First-principles data

r2SCAN run on RbNaBeF4 (P63) finished: calculated E_gap = 7.03 eV
LDA run on Na2Bi2S3Se (Imm2), -0.8% uniaxial strain along [001] finished: atomic volume = 23.0 Å^3/atom
revPBE run on TaNb₂C₃ (P3̄m1), cell parameters taken from TaNb₂N₃ finished: calculated E_gap = 0.00 eV
CHGNet 0.3.0 (machine-learned potential) run on VTa2NbO8 (Cmmm) finished: lowest zone-centre optic mode frequency (negative when imaginary) = 55.15 1/cm
SevenNet-l3i5 (machine-learned potential) run on HfZr₂SiO₈ (Pmmm) finished: E_form = -3.02 eV atom⁻¹
PBE run on ordered Sn₀.₅Si₀.₅O₂ (F4̄3m) finished: G_VRH = 22.55 GPa, E_VRH = 62.73 GPa, C11 = 110.6 GPa, C12 = 88.58 GPa, C44 = 36.30 GPa
PBEsol run on Ta₂Nb₃MoC₆ (P3m1), (112̄0) biaxial strain, ε = -2% finished: a-axis length = 3.097 Å, lattice constant c = 15.00 Å, theoretical density = 10.61 g/cc, avg. NN distance rNN = 2.163 Å, minimum first-shell distance around Ta = 2.160 Å, maximum first-shell Ta–neighbour separation r_max = 2.207 Å
r²SCAN+rVV10 run on Mo₄FeCoB₄ (P4/m) finished: density of states N(E) averaged over approximately EF ± 0.2 eV = 0.503 states/eV per atom, spin polarization around the Fermi energy = -7.66 %, largest local spin magnetic moment μ_spin = 2.298 μ_B
LDA run on AlBAs2 (P3m1) (remark: doubtful: it includes the strain energy of another functional's geometry) finished: E_form = 0.22 eV atom⁻¹
MACE-MPA-0 (machine-learned potential) run on ScAlBN₃ (P3m1) finished: E_form = -1.01 eV atom⁻¹
PBEsol run on WMoSeS₂Te, nanosheet, uniaxial strain εxx = +0.8%, x ∥ shortest lattice vector (remark: doubtful) finished: electron affinity = 4.51 eV
PET-OMat-S (machine-learned potential) run on Mn₃Co₃Pt₂ (P4̄m2), +1% [001] uniaxial strain finished: strain energy Es = 0.678 meV/atom, stress along the uniaxial loading direction (positive for tension) = 1.630 GPa
PET-OMat-S (machine-learned potential) run on MgZrIr6Si4 (P6/mmm) finished: E_form = -0.57 eV atom⁻¹
r2SCAN run on ordered Sn₀.₁₂₅Si₀.₈₇₅ (P4̄3m) finished: G_VRH = 60.18 GPa, E_VRH = 146.8 GPa, C11 = 148.7 GPa, C12 = 56.38 GPa, C44 = 71.89 GPa
PBEsol run on CeLaTe₆, nanosheet, in-plane εxx = εyy = -1% finished: avg. NN distance rNN = 3.118 Å, geometric thickness (center to center of the outermost atoms) = 9.241 Å, minimum first-shell distance around La = 3.206 Å
PBE0 run on PbGePAs (R3m), at 2 GPa finished: calculated minimum direct band gap = 1.804 eV
GW (G₀W₀@PBE) run on BC8 carbon finished: calculated E_gap = 3.69 eV [measured: C (diamond, Fd-3m): band gap = 5.45 eV (undoped)]
PBEsol run on lead fluoride (P2₁2₁2₁), sheared by +6.75% between the [100] and [010] axes finished: strain energy Es = 10.10 meV/atom, shear stress = 2.708 GPa
PET-OMat-S (machine-learned potential) run on Ti2TaNbRu4 (P4/mmm) finished: E_form = -0.49 eV atom⁻¹
LAK run on InAl3C3 (P-6m2), +1.5% uniaxial strain along [1-100] finished: density of states N(E) averaged over approximately EF ± 0.2 eV = 0.160 states/eV per atom
MS2 run on ordered Cd₀.₆Hg₀.₄Te (I4̄m2) finished: atomic volume = 34.5 Å^3/atom
PBE run on La₂LuAlO₆ (P6̄m2) finished: E_form = -3.29 eV atom⁻¹
PET-OMat-S (machine-learned potential) run on SrCu₂S₂ (I4/mmm) finished: C44 = 17.75 GPa, Poisson's ratio (Hill) = 0.337, polycrystalline longitudinal sound velocity = 4.638 km s⁻¹, polycrystalline transverse sound velocity = 2.298 km s⁻¹, Debye temperature from elastic constants = 293.2 K
PBE run on Co₂CrFe₃O₈ (R3̄m), (0001) biaxial strain, ε = +0.75% finished: a-axis length = 5.893 Å, lattice constant c = 14.61 Å, theoretical density = 5.279 g/cc, avg. NN distance rNN = 1.940 Å, minimum first-shell distance around Fe = 2.031 Å, maximum first-shell Fe–neighbour separation r_max = 2.058 Å
HSE06@PBE run on Ga6AlAs6Sb (Cm) finished: calculated E_gap = 1.00 eV
r2SCAN run on Ni₃Sn₂Bi₂ (C2/m), (001) biaxial strain, ε = +4.5% finished: a-axis length = 13.05 Å, cell parameter along the b axis = 4.288 Å
HSE06@PBE run on PbSi₅C₄Ge₂ (R3) finished: calculated minimum direct band gap = 0.915 eV
PET-MAD-S 1.6 (machine-learned potential) run on ordered Mg₀.₄Zn₀.₆O (I4̄m2), -0.75% [001] uniaxial strain finished: atomic volume = 11.8 Å^3/atom
PBE run on alpha-manganese sulfide (Fm3̄m), cell parameters taken from MnSe finished: calculated E_gap = 0.00 eV
rigid-ion Morse (force field) run on ordered Ba₀.₅Sr₀.₅O (R3̄m), (0001) biaxial strain, ε = -1.5% finished: atomic volume = 18.5 Å^3/atom
PBEsol run on ordered Sn₀.₁₂₅Ge₀.₈₇₅ (P3m1) finished: a-axis length = 4.082 Å, lattice constant c = 13.44 Å, theoretical density = 5.369 g/cc, avg. NN distance rNN = 2.483 Å
PBEsol run on Hf₂ZrTiO₈ (Pm), (001) biaxial strain, ε = -2.4% finished: calculated minimum direct band gap = 2.988 eV